Computed values

- NH2/NH-terminated amorphous Si3N4 (4.3 NH2/nm², 4.3 NH/nm²), reaction [C5H7O2]* + Ru(chd)(CO)3 → [C5H7O2]Ru(chd)(CO)2* + CO (Ru(chd)(CO)3 = tricarbonyl(1,3-cyclohexadiene)ruthenium) at a full inhibitor layer of acetylacetone (enol) (bound by Hacac + NH2* → C5H7O2* + NH3; 3.4 per nm²), less one molecule per cell,, A = 1.16 nm² per cell: optB88-vdW//r2SCAN+rVV10 (remark: not checked against measurements; a lower path may exist; from a constrained structure, not a true saddle; its edge-sharing tetrahedra may be unusually reactive; one patch of a glass that a learned potential made; the slab has a lower form) apparent activation energy relative to the separated reactants 0.87 eV, ΔE‡ (from the adsorbed state) 1.86 eV
- bare Mo(110), reaction MoO2Cl2 → MoO2Cl* + Cl* at a full inhibitor layer of trimethoxy(propyl)silane (bound by Si(nPr)(OMe)3 → SiC5H13O2* + CH2O* + ½ H2; 2.0 per nm²), less one molecule per cell,, 1.54 nm² cell: rev-vdW-DF2//r2SCAN+rVV10 (remark: not checked against measurements; an unconfirmed saddle) apparent activation energy relative to the separated reactants -4.65 eV, ΔE‡ (from the adsorbed state) 0.23 eV
- amorphous HfO2 surface with an OH density of 6.7 nm⁻², reaction O-H* + Hf(MeCp)2Me2 → O-Hf(MeCp)2Me* + CH4 (Hf(MeCp)2Me2 = dimethylbis(methylcyclopentadienyl)hafnium) at a full inhibitor layer of acetic acid (bound by AcOH + OH* → C2H3O2* + H2O; 6.7 per nm²), less one molecule per cell,, A = 1.19 nm² per cell: optB88-vdW//r2SCAN+rVV10 (remark: not checked against measurements; a surface atom is drawn up, over an unknown barrier; an unconfirmed saddle; one patch of a glass that a learned potential made) apparent activation energy relative to the separated reactants 0.33 eV, ΔE‡ (from the adsorbed state) 1.38 eV, inhibitor-induced shift in transition-state energy (inhibited minus uninhibited surface, each at its best site) 0.92 eV
- clean (110) surface of tungsten, reaction AlMe2(OiPr) → AlC4H10O* + CH3* (AlMe2(OiPr) = isopropoxodimethylaluminium) at a full inhibitor layer of acetylacetone (enol) (bound by Hacac → C5H7O2* + ½ H2; 2.7 per nm²), less one molecule per cell,, A = 1.48 nm² per cell: rev-vdW-DF2//r2SCAN+rVV10 (remark: not checked against measurements; from a constrained structure, not a true saddle) apparent activation energy relative to the separated reactants -2.22 eV, inhibitor-induced shift in transition-state energy (inhibited minus uninhibited surface, each at its best site) 0.33 eV
- amorphous SiO2 surface with an OH density of 4.1 nm⁻², reaction O-H* + Mo(cht)(CO)3 → O-Mo(CO)3(cht·H)* (Mo(cht)(CO)3 = tricarbonyl(cycloheptatriene)molybdenum) at a full inhibitor layer of acetic acid (bound by AcOH + OH* → C2H3O2* + H2O; 3.4 per nm²), A = 1.45 nm² per cell: r2SCAN+rVV10 (remark: not checked against measurements; one patch of a glass that a learned potential made; the slab has a lower form) apparent activation energy relative to the separated reactants 1.23 eV, ΔE‡ (from the adsorbed state) 1.98 eV, inhibitor-induced shift in transition-state energy (inhibited minus uninhibited surface, each at its best site) 1.18 eV, ΔE, separated reactants → adsorbed products 0.73 eV
- amorphous Al2O3 surface with an OH density of 7.2 nm⁻², reaction Mo(CO)6 → Mo(CO)5* + CO at a full inhibitor layer of 1,2,4-triazole (bound by triazole + OH* → C2H2N3* + H2O; 2.7 per nm²), less one molecule per cell,, A = 1.11 nm² per cell: rev-vdW-DF2//r2SCAN+rVV10 (remark: not checked against measurements; one patch of a glass that a learned potential made; the slab has a lower form) apparent activation energy relative to the separated reactants 0.77 eV, ΔE‡ (from the adsorbed state) 1.24 eV, ΔE, separated reactants → adsorbed products 0.27 eV, overall reaction energy, separated reactants to separated products 0.52 eV
- clean (0001) surface of ruthenium, reaction Ru(EtCp)2 → C14H17Ru* + H* (by C-H scission; Ru(EtCp)2 = bis(ethylcyclopentadienyl)ruthenium) at a full inhibitor layer of pentanenitrile (bound by BuCN → C5H8N* + ½ H2; 2.5 per nm²), less one molecule per cell,, A = 1.57 nm² per cell: rev-vdW-DF2//r2SCAN+rVV10 (remark: not checked against measurements) apparent activation energy relative to the separated reactants 0.16 eV, ΔE‡ (from the adsorbed state) 0.92 eV, inhibitor-induced shift in transition-state energy (inhibited minus uninhibited surface, each at its best site) 1.99 eV, ΔE, separated reactants → adsorbed products -0.68 eV
- clean (111) surface of copper, reaction [I]* + Hf(NMe2)4 → NMe2* + [I]Hf(NMe2)3 (Hf(NMe2)4 = tetrakis(dimethylamido)hafnium) at a full inhibitor layer of iodoethane (bound by EtI → C2H5* + I*; 2.7 per nm²), A = 1.48 nm² per cell: r2SCAN+rVV10 (remark: not checked against measurements; from a constrained structure, not a true saddle) apparent activation energy relative to the separated reactants 0.73 eV, ΔE‡ (from the adsorbed state) 1.48 eV